Calculated properties

crystal, space group, system, theory, result
monoclinic AlVO4, No. 13, -, PBEsol+DMFT, largest persistent d-electron local moment in the paramagnet 0.000 μ_B; maximum short-time (τ = 0) d-shell moment 1.440 μ_B
tetragonal RuAl, No. 131, -, PBEsol+DMFT, largest persistent d-electron local moment in the paramagnet 0.237 μ_B; maximum short-time (τ = 0) d-shell moment 1.528 μ_B; quasiparticle mass enhancement 1.265
V2AlC MAX phase, -, -, PBEsol+DMFT, largest persistent d-electron local moment in the paramagnet 0.136 μ_B; maximum short-time (τ = 0) d-shell moment 1.792 μ_B; quasiparticle mass enhancement 1.214
monoclinic NiAg4Sn, No. 12, fixed PdAg4Sn cell, PBEsol+DMFT, largest persistent d-electron local moment in the paramagnet 0.266 μ_B; maximum short-time (τ = 0) d-shell moment 0.976 μ_B; quasiparticle mass enhancement 1.531
trigonal VWS3Se, No. 156, -, PBEsol+DMFT, largest persistent d-electron local moment in the paramagnet 0.503 μ_B; maximum short-time (τ = 0) d-shell moment 1.834 μ_B; quasiparticle mass enhancement 1.465
triclinic ZnCrP2O7, No. 1, -, PBEsol+DMFT, largest persistent d-electron local moment in the paramagnet 3.914 μ_B; maximum short-time (τ = 0) d-shell moment 3.957 μ_B
tetragonal TiSiO4, No. 88, -, PBEsol+DMFT, largest persistent d-electron local moment in the paramagnet 0.060 μ_B; maximum short-time (τ = 0) d-shell moment 1.156 μ_B
D019 WCo3, -, biaxially strained by +1.5% in the (10-10) plane, PBEsol+DMFT, largest persistent d-electron local moment in the paramagnet 0.255 μ_B; maximum short-time (τ = 0) d-shell moment 1.474 μ_B; quasiparticle mass enhancement 1.547